Crystal, Space group, Method, Enthalpy of formation [eV/atom]
monoclinic Ba4PtP, C2/c, DFT (r2SCAN), -0.8
ZrNb2Pt, Ama2, r2SCAN-L, -0.5